First-principles data

[r2SCAN+rVV10] a single Sn adatom at a close-packed step of W(110) (remark: the slab's magnetism may be an artefact): energy at the step's foot relative to the terrace = -0.684 eV
[RPBE] single Bi adatom at a close-packed step of Al(100): energy at the step's foot relative to the terrace = 0.021 eV
[DFT-PBEsol] lone Co adatom at a square-microfaceted A step on Pt(111): energy at the step's foot relative to the terrace = -1.086 eV
[DFT-PBEsol] lone Al adatom at a square-microfaceted A step on Os(0001): energy at the step's foot relative to the terrace = -1.419 eV
[DFT-PBEsol] single ruthenium adatom at the B-type step edge, with its triangular microfacet, on palladium (111) (remark: the adatom is metastable, as it's lower once it enters or rearranges the surface): energy at the step's foot relative to the terrace = -1.190 eV
[r2SCAN+rVV10] single aluminum adatom at the B-type step edge, with its triangular microfacet, on rhenium (0001): energy at the step's foot relative to the terrace = -0.666 eV
[r2SCAN+rVV10] lone Co adatom at a square-microfaceted A step on Au(111): energy at the step's foot relative to the terrace = -0.906 eV
[RPBE] lone Ru adatom at a square-microfaceted A step on Mg(0001) (remark: the adatom is metastable, as it's lower once it enters or rearranges the surface): energy at the step's foot relative to the terrace = -1.240 eV
[DFT-PBEsol] lone Cr adatom at a square-microfaceted A step on Ag(111): energy at the step's foot relative to the terrace = -0.645 eV
[r2SCAN+rVV10] lone Zn adatom at a square-microfaceted A step on Ru(0001) (remark: the slab's magnetism may be an artefact): energy at the step's foot relative to the terrace = -0.894 eV
[r2SCAN+rVV10] lone Zn adatom at a square-microfaceted A step on Hf(0001) (remark: the slab's magnetism may be an artefact): energy at the step's foot relative to the terrace = -0.492 eV
[RPBE] single Pd adatom at a close-packed step of Ni(100): energy at the step's foot relative to the terrace = -0.293 eV
[r2SCAN+rVV10] single Pt adatom at a close-packed step of Nb(110) (remark: the program warned about an electronic state; the slab's magnetism may be an artefact): energy at the step's foot relative to the terrace = -0.556 eV
[DFT-PBEsol] lone Mn adatom at a square-microfaceted A step on Ti(0001) (remark: the adatom is metastable, as it's lower once it enters or rearranges the surface; the program warned about an electronic state; functionals disagree on its spin): energy at the step's foot relative to the terrace = -0.860 eV